First-principles data

Q: What does LDA give for Sr2ScSbO6 (space group Fm-3m)?
A: The mean atomic volume is 12.8 Å³/atom.

Q: What does HSE06 give for the barium calcium molybdenum oxide BaCaMo4O8 (space group Amm2) (uniaxial [001] strain of +3.6%, laterally clamped)?
A: The DOS within ~0.4 eV of EF is 0.190 states/eV per atom, the total energy per atom referenced to zero strain is 16.86 meV/atom and the axial stress under uniaxial loading (tensile positive) is 12.57 GPa.

Task: estimate the HSE06 result for the ytterbium silver antimonide YbAgSb (space group F-43m).
Answer: calculated bandgap 0.32 eV

Q: What does PET-MAD-S 1.6 (machine-learned potential) give for AgTl2GaF6 (space group P-3m1)?
A: The elastic constant C44 is 1.93 GPa and the VRH Poisson's ratio is 0.324.

Task: estimate the PBEsol result for intermetallic Sc8In (space group I4/mmm).
Answer: mean atomic volume 23.2 Å³/atom

Q: What does r²SCAN give for intermetallic Li3Lu3ZnAg2 (space group P-6)?
A: The ΔEf is -0.17 eV per atom.

Task: estimate the r²SCAN result for the manganese rhodium bismuth antimonide Mn4Rh4BiSb3 (space group P-43m).
Answer: DOS within ~0.4 eV of EF 0.602 states/eV per atom, spin polarisation of the electronic states near the Fermi level 2.71 % and highest spin magnetic moment among all atomic sites 4.097 μ_B

Q: What does HSEsol give for Hg2Ge2P3As (space group C2)?
A: The calculated bandgap is 0.68 eV.